Computed values

crystal; system; method; remark; result
monoclinic ZrO2(-111) hydroxylated to 4.5 bridged OH groups/nm²; "C atom (in C7H12NOZr; bonded to 3 H and N; one of 2 alike) of the adsorbed product of the step O-Zr(C5H5)(NMe2)2* + H2O → O-Zr(C5H5)(NMe2)(OH)* + HNMe2 (earlier: ZrCp(NMe2)3 binds at O-H and loses NMe2 as HNMe2), θ = 0.75 nm⁻²"; HSE06 ΔSCF on r2SCAN+rVV10 geometries; "not checked against measurements; the product may have lower forms"; C 1s CLS w.r.t. C coordinated to 3 H and 1 N in the free CpZr(NMe2)3 molecule -0.82 eV
unpassivated, adsorbate-free Si(001) surface, 2×1; "reaction Sb (second layer) + Si (top layer) → Sb (top layer) + Si (second layer) (direct exchange between the top two layers; the two bonded atoms swap places directly, with no adatom or vacancy to help), slab model with a 2.36 nm² lateral cell"; RPBE//r2SCAN+rVV10; "not checked against measurements; a bare dimer is flat rather than buckled in some state; its electronic state is in doubt"; "forward reaction barrier, E_a,fwd 0.72 eV; reverse reaction barrier 1.85 eV"
In-Ga-Zn oxide (amorphous, 1:1:4 metal atomic ratio); "O atom (bonded to 2 In and 1 Ga; 3.54 Å from the defect) at interstitial H (charge -1; as a hydroxyl; nearest metals In at 2.4 Å, Zn at 2.5 Å, In at 2.6 Å, Zn at 2.6 Å and Ga at 3.5 Å)"; r2SCAN meta-GGA; "not checked against measurements; a learned potential made the glass; it may ionize in a larger cell; metals trap two of the electrons, and in HSE06 such forms are almost never as stable as charge +1; without the cell's charged background, about 0.2 eV higher per unit of positive charge; with the core hole its sign may differ"; "O 1s BE shift (initial state only) vs. mean O BE of the defect-free film -0.34 eV; initial-state chemical shift of the O 1s XPS binding energy from the same atom's defect-free value -0.07 eV"
the aqueous reaction CH3C(O)OOH + GeH(GeH3)(SiH3)2 → CH3COOH + GeH(GeH3)(SiH3)(OSiH3); undissociated molecules at 1 mol/L in pure water, no explicit solvent; LC-ωPBE-D3(BJ)/SMD//B3LYP-D4; checked against only a few measurements; G(products) − G(reactants) at 25 °C -409.9 kJ mol⁻¹
gas-phase reaction LaCp2(OH) → LaCp2 + OH; -; PBE0-D3(BJ); not checked against measurements; "bond-breaking enthalpy at 298 K 499.8 kJ mol⁻¹; molar reaction entropy Δ_rS_m at 298 K and 1 bar 118 J/(mol K)"
bare (111) face of copper; "reaction HfCp(NMe2)3 → C11H22HfN3* + H* (by C-H scission; HfCp(NMe2)3 = (cyclopentadienyl)tris(dimethylamido)hafnium) at a full inhibitor layer of acetylacetone (enol) (bound by Hacac → C5H7O2* + ½ H2; 2.7 per nm²), A = 1.48 nm², P = 10 Pa"; transition-state theory on rev-vdW-DF2//r2SCAN+rVV10; "not checked against measurements; the inhibitors move aside, over an unknown barrier; with estimated vibrations"; "Arrhenius activation energy of the reaction from the adsorbed state at 250 °C 1.25 eV; log10(k/s⁻¹) from the adsorbed state at 250 °C 0.7; log10 of the reaction probability per impingement at T = 250 °C -13.5"
amorphous-phase Ga2O3; "O atom (of a hydroxyl; neighbours Ga at 1.94 Å (which has 5 O), Ga at 1.97 Å (5 O); H at 0.968 Å; 0.97 Å from the defect) at interstitial H (charge +1; as a hydroxyl; nearest metals Ga at 2.4 Å, Ga at 2.5 Å, Ga at 3.0 Å, Ga at 3.3 Å and Ga at 3.4 Å)"; LAK with a full core hole on r2SCAN geometries; "such values missed their lab check; a learned potential made the glass"; "change in oxygen K-edge X-ray absorption onset energy from that of the same atom without the defect 0.90 eV; centre-of-gravity shift of the O K-edge absorption spectrum with respect to the same atom in the defect-free cell 0.26 eV"
F_O defect in melt-quenched amorphous InGaZnO4 (quench rate: 270 K/ps); O site with d(O–Ga) = 1.82 Å and d(O–In) = 2.14, 2.32 Å in the defect-free cell; DD-PBE0; "a learned potential made the glass; not checked against measurements; one site in one model"; (+/-) defect level below the bottom of the conduction band -0.34 eV
Mo(N(CH3)2)* → Mo* + N(CH3)2* on the Si-terminated Mo5Si3(110) surface; -; harmonic transition-state theory on RPBE//rev-vdW-DF2; -; "decadic logarithm of the forward rate coefficient in s⁻¹ at 200 °C -4.0; decadic logarithm of the forward rate coefficient in s⁻¹ at 300 °C -1.2; decadic logarithm of the forward rate coefficient in s⁻¹ at 400 °C 0.8; log10 of the reverse rate constant in s⁻¹ at 300 °C, per site at unit coverages 7.5"
V_O defect in the interface region of SiO2 on Si(001); 3.9 Å deep in the a-SiO2 layer measured from interface 2, bonded to 2 Si; HSE06 hybrid DFT; one site in one model; "net spin magnetic moment in charge state 0 0.00 μ_B; smallest Si-Si interatomic distance across the vacant site (charge state 0) 2.48 Å"
SiH3I(ads) → SiH2I(ads) + H(ads) on Si-terminated Mo3Si(110); -; harmonic transition-state theory on optB88-vdW//rev-vdW-DF2; "the same calculation in rev-vdW-DF2 missed its lab check on barriers; it probably has a faster way to split"; "decadic logarithm of the forward rate coefficient in s⁻¹ at 200 °C 11.1; decadic logarithm of the forward rate coefficient in s⁻¹ at 300 °C 11.6; decadic logarithm of the forward rate coefficient in s⁻¹ at 400 °C 12.0; log10 of the reactive sticking coefficient at 300 °C 0.0"
a free-standing (100) film of 7 cation layers cut from tetragonal (P42/nmc) Hf0.5Zr0.5O2; indexed on a 3.6 × 3.6 × 5.2 Å cell, Hf and Zr in alternate planes, bare; r2SCAN+rVV10; "not checked against measurements; the film left that phase as it relaxed, and what it became depends on the search"; "cation layer 1–2 spacing (surface layer = 1, avg. of both sides) 1.262 Å; cation layer 2–3 spacing (surface layer = 1, avg. of both sides) 2.215 Å; cation layer 3–4 spacing (surface layer = 1, avg. of both sides) 1.687 Å"